Simulation summary

cyclo[C(C(C)(CH2))CCHC(CH2)CHCH](ads) on Ru(10-15) | rev-vdW-DF2 | net QTAIM charge on the adsorbate -1.47 e | work function change upon adsorption at one adsorbate per 1.69 nm² -0.44 eV | highest harmonic wavenumber of the adsorbate 3068 1/cm
anatase TiO2 with 1 C for Ti in 8 formula units, stress-free, space group P1, the ideal anatase cell's axes a ≤ b | PBEsol on r2SCAN+rVV10 geometries (remark: not checked against measurements) | site-averaged aa component of the O Born effective charge tensor -2.84 e | ⟨Z*bb⟩ of O -2.60 e | average c-axis Born charge of oxygen -2.51 e
O2/hydroxylated bixbyite Y2O3(111), bridging OH density 3.1 nm⁻², coverage 0.52 per nm², intact | r2SCAN+rVV10 (remark: the gap nearly closes, so it's sensitive to the cell and method) | shortest O(adsorbate)-Y(surface) bond length 2.83 angstrom | largest O-O bond length change, adsorbed minus free molecule 0.011 angstrom
bare Si(100), with buckled dimers (p(2×2)), reacted MeSH (split into CH3S (on Si) and H (on Si)), coverage 0.85 per nm² | r2SCAN on r2SCAN+rVV10 geometries (remark: other products may be lower) | adsorbate-induced vacuum level shift relative to the adsorbate-free surface -0.07 eV
the reactant complex of the gas-phase protolysis MoO2F2 + N2H4 → MoO2(NH2NH)F + HF, singlet | ωB97X-D3(BJ) | r_H–F (bond formed during the reaction) 2.60 angstrom | Mayer bond order of the H–F bond formed in the reaction 0.00
amorphous Ta2O5 surface with an OH density of 4.7 nm⁻², reaction O-H* + MoO2Cl2 → O-MoO2Cl* + HCl at a full inhibitor layer of aniline (bound by aniline + OH* → C6H6N* + H2O; 3.9 per nm²), less one molecule per cell,, 1.27 nm² cell, gas at 10 Pa | transition-state theory on HSE06-D3(BJ)//r2SCAN+rVV10 (remark: not checked against measurements; one patch of a glass that a learned potential made; the slab has a lower form; with estimated vibrations) | activation energy of the reaction from the adsorbed state, from the local Arrhenius slope at 400 °C 0.70 eV | log10(k/s⁻¹) from the adsorbed state at 400 °C 8.0 | log10 of the backward rate constant (s⁻¹) at 400 °C 9.2 | log10 of the reaction probability per impingement at T = 400 °C -4.2
MoCl4 + Al(CH3)3 → Mo(CH3)Cl3 + Al(CH3)2Cl (gas-phase ligand exchange) | r2SCAN-D4//ωB97X-D3(BJ) (remark: not checked against measurements) | ΔH of reaction at 298 K -59.6 kJ mol⁻¹
gaseous SiCl2(NEt2), name: dichloro(diethylamido)silicon | ωB97X-D3(BJ) | distance from the silicon centre to a ligand chlorine atom 2.063 angstrom | silicon–nitrogen distance 1.704 angstrom | bond angle ∠(Cl–Si–Cl) 109 ° | smallest Cl–Si–N bond angle 108 ° | largest ∠Cl–Si–N 109 °
Ge(GeH3)(SiH3)(OH)-SiH3 + H2O2 reaction in water (Ge–Si bond oxidation, cluster model of SiGe), 3 further explicit waters, etchant at 1 mol/L, multistep oxidation | ωB97M-V/C-PCM//B3LYP-D4 (remark: this method missed its lab check; no saddle was found, so a constrained structure stands in for it) | Gibbs free energy change ΔG on going from the separated reactants to the second TS (Ge–Si scission) at 25 °C 45.1 kJ mol⁻¹
gaseous GaH2(OtBu)⁺, doublet, cation of: (tert-butoxo)dihydridogallium | ωB97X-D3(BJ) | distance from the gallium centre to a ligand hydrogen atom 1.535 angstrom | gallium–oxygen distance 1.953 angstrom | bond angle ∠(H–Ga–H) 147 ° | smallest H–Ga–O bond angle 106 ° | largest ∠H–Ga–O 107 °
gas-phase reaction Hf(NMe2)4 + H2S → Hf(NMe2)3(SH) + HNMe2 | ωB97M-V//PBE0-D3(BJ) (remark: not checked against measurements; the reactants first form a complex; the barrier from the reactants' complex may be much higher) | one-step enthalpic barrier at 298 K, measured from the isolated reactants -0.1 kJ mol⁻¹ | GTS − ΣG(separated reactants) at 298 K and 1 bar, one step 48 kJ mol⁻¹ | GTS − ΣG(separated reactants) at 500 K and 1 bar, one step 81 kJ mol⁻¹ | GTS − ΣG(separated reactants) at 700 K and 1 bar, one step 113 kJ mol⁻¹
pristine (100) facet of Cu, ordered monolayer of the carboxylic acid C9H18O2 (R-COOH → RCOO* + ½ H2, R = octyl) | rev-vdW-DF2 (remark: this kind of calculation missed its lab check) | surface coverage that minimizes the energy per molecule (out of 3.94, 4.51 and 5.26) 4.51 molecules/nm²
layered h-AlN (constrained flat) with 16.7% Sc on the cation sublattice and the dopants restricted to every other c-plane, stress-free, Al40Sc8N48 cell | LDA | a-axis lattice constant 3.344 angstrom | cell length c 4.171 angstrom
interstitial O in amorphous InGaZnO4, at a site where it rests at charge 0 as a peroxide ion, with O bonded to Zn at 1.94 Å, In at 2.19 Å, and O bonded to In at 2.16 Å, In at 2.20 Å, In at 2.30 Å | HSE06 (remark: a learned potential made the glass; not checked against measurements, and a related check on crystals missed; the RPA puts such levels lower in energy; one site in one model) | trap depth Ec − Et (0/-2) 0.72 eV
two-atom system of uncharged Au and Hg in free space, lowest electronic state found, relative to the separate atoms | scalar-relativistic Hartree-Fock (remark: not checked against measurements) | interaction potential at an internuclear distance of 1 Å 382.5 eV | interaction potential at an internuclear distance of 1.1 Å 248.2 eV | interaction potential at an internuclear distance of 1.2 Å 163.3 eV | interaction potential at an internuclear distance of 1.3 Å 108.5 eV | interaction potential at an internuclear distance of 1.4 Å 72.59 eV | interaction potential at an internuclear distance of 1.5 Å 48.35 eV
two-atom system of uncharged Mn and La in free space, lowest electronic state found, relative to the separate atoms | scalar-relativistic MP2 (remark: not checked against measurements; less sure, as one determinant describes the pair poorly; far from CCSD(T), as second order isn't enough) | interaction potential at an internuclear distance of 1.8 Å -3.580 eV | interaction potential at an internuclear distance of 2 Å -2.046 eV
an isolated pair of neutral Ne and Ti atoms, lowest electronic state found, relative to the separate atoms | scalar-relativistic LDA (remark: not checked against measurements) | interaction potential at an internuclear distance of 0.4 Å 977.0 eV | interaction potential at an internuclear distance of 0.45 Å 707.5 eV | interaction potential at an internuclear distance of 0.5 Å 510.9 eV | interaction potential at an internuclear distance of 0.6 Å 277.4 eV | interaction potential at an internuclear distance of 0.7 Å 161.9 eV | interaction potential at an internuclear distance of 0.8 Å 101.2 eV
a-Si3N4 with an areal density of 4.3 per nm² for NH2 and 4.3 per nm² for NH, reaction [C4H10O3Si]H* + Hf(NMe2)4 → [C4H10O3Si]Hf(NMe2)3* + HNMe2 (Hf(NMe2)4 = tetrakis(dimethylamido)hafnium) at a full inhibitor layer of butyltrihydroxysilane (bound by Si(nBu)(OH)3 + NH2* → SiC4H11O3* + NH3; 3.4 per nm²), 1.16 nm² cell | rev-vdW-DF2//r2SCAN+rVV10 (remark: not checked against measurements; its edge-sharing tetrahedra may be unusually reactive; one patch of a glass that a learned potential made; the slab has a lower form) | energy of the transition state with respect to the separated reactants 0.04 eV | transition-state energy relative to the adsorbed state 0.70 eV | ΔE, separated reactants → adsorbed products -0.82 eV | E(separated products) − E(separated reactants) -0.74 eV
gas-phase dissociative ionization e⁻ + CH2OMe → OCH3 + CH2⁺ + 2 e⁻, parent molecule: methoxymethyl radical | CCSD(T)//ωB97X-D3(BJ) (remark: not checked against measurements) | thermochemical threshold Eth(0 K) 14.48 eV
bare W(110) versus amorphous Si3N4 with 4.3 NH2 and 4.3 NH per nm², initial uptake of (cyclopentadienyl)trimethoxohafnium after the inhibitor aniline (100 Pa; a full layer wherever it stays), precursor at 10 Pa | transition-state theory on r2SCAN+rVV10 (no better than guessing on published processes) (remark: this method missed its lab check on sticking probabilities; first steps on ideal surfaces, not a film's selectivity; one patch of a glass that a learned potential made; the slab has a lower form; this approach missed its lab check on selectivity; uptake on W(110) is rough) | log10 of the uptake rate ratio of W(110) to Si3N4 at 150 °C 0.2 | log10 of the uptake rate ratio of W(110) to Si3N4 at 250 °C -0.8 | log10 of the uptake rate ratio of W(110) to Si3N4 at 350 °C -1.2
TaN in P-6m2, Co dissolved, rich limits set by the pure elements or spontaneous vacancies, ignoring other compounds | optB86b-vdW on r2SCAN geometries (remark: the same calculation in r2SCAN missed its lab check) | equilibrium Ea for Ta-vacancy-assisted diffusion from the ground-state site, Ta-rich 6.17 eV | equilibrium activation energy Q for diffusion via Ta vacancies in the N-rich limit, measured from its lowest-energy site 3.50 eV
XeF2 adsorbed on OH-terminated amorphous HfO2 (6.7 OH nm⁻²), coverage 0.84 per nm², intact | rev-vdW-DF2//r2SCAN+rVV10 (remark: not checked against measurements; one small patch, and a learned potential made the glass; at best metastable, as a reacted form is lower in r2SCAN+rVV10) | binding energy to the surface (negative if bound) -0.56 eV
Se interstitial within a freestanding 2H-WSe2 monolayer | rev-vdW-DF2 (remark: the same atoms are lower as another defect; not checked against measurements) | neutral defect formation energy relative to bulk Se 5.81 eV | energy of formation when neutral, tungsten-rich environment 6.55 eV | energy of formation when neutral, selenium-rich environment 5.81 eV
4H-SiC, V_{Si}–H_{i} center, 4H polytype, charge -1, spin 1, on the hexagonal site of Si, about C3v symmetry, nucleus: Si with 4 C at 1.88 to 1.89 Å, 4.65 Å from the atom with the most spin, mean of 3 alike | HSE06 (remark: the isotropic part lacks core polarization) | Si-29 contact hyperfine constant -1.35 MHz | anisotropic ²⁹Si hyperfine constant b (A∥ = a + 2b) -0.30 MHz
Rh in Fm-3m, interstitial F at the 1/2⟨110⟩ 60° dislocation, Burgers vector 1/2⟨110⟩, line along ⟨110⟩, glide plane (111), one defect per 8.0 Å of line | GGA-PBEsol | dNN(F) in the bulk 1.97 angstrom | q_Löwdin(F), bulk -0.39 e
O/W(110) at a coverage of 1.2 atoms/nm², recoil ejection of O from the surface, kick along the outward normal to the O atom, which has 3 O-W bonds to the surface and is outermost, 0.85 nm² cell at 0 K, one trajectory after a recoil of 7.635 eV | r2SCAN molecular dynamics | potential energy change at 5.82 fs 1.65 eV | potential energy change at 12.95 fs 4.39 eV | potential energy change at 23.22 fs 6.07 eV | potential energy change at 34.91 fs 6.67 eV | potential energy change at 52.47 fs 7.00 eV
dissociation of surface-bound cyclo[C(CH2CH3)CH2CH2CH2CH] into cyclo[C(CH2CH3)CH2CH2CHCH]* and H* on NiSi2(111) terminated by Si | rev-vdW-DF2 (remark: this method missed its lab check) | activation energy from the adsorbed reactant 0.98 eV | transition-state level on the energy profile, with the gas-phase reactant as zero -0.15 eV
reaction IrI(CO)(g) → IrI(g) + CO(g) | r2SCAN-D4//ωB97X-D3(BJ) (remark: not checked against measurements; a ground state's spin is unsure) | bond dissociation energy (BDE) at 0 K 2.83 eV
amorphous SiO2 with 4.1 OH per nm², reaction AcOH → OAc* + H* (by O-H scission, opening one of the surface's Si-O bonds; AcOH = acetic acid), 1.45 nm² cell | HSE06-D3(BJ)//r2SCAN+rVV10 (remark: not checked against measurements; one patch of a glass that a learned potential made; the slab has a lower form) | ΔE, separated reactants → adsorbed products -0.85 eV
elementary step SiCl3I* → SiCl3* + I* on the Si termination of C54-TiSi2(111) at 8.8 nm⁻² Si precoverage, 1.36 nm² cell | r2SCAN+rVV10//rev-vdW-DF2 (remark: not checked against measurements) | ΔE of reaction with adsorbates at infinite separation -0.91 eV
the gas-phase reaction GeCl3(OAc) → GeCl3 + OAc | PBE0-D3(BJ) | shortest Ge-O distance to the leaving ligand in the reactant 1.789 angstrom | longest Ge-O bond length to the leaving ligand in the reactant 2.784 angstrom | total bond order to the leaving ligand (Wiberg-Mayer analysis) 0.73 | inverse compliance constant of the breaking bond 312 N/m | Q_Bader(L), L = leaving ligand, reactant geometry -0.62 e | ΔE_elec for dissociation into unrelaxed fragments 373 kJ mol⁻¹
the gas-phase reaction Zn(C2H5)I → Zn(C2H5) + I | RPBE//PBE0-D3(BJ) (remark: not checked against measurements) | molar reaction enthalpy at 298 K 293.8 kJ mol⁻¹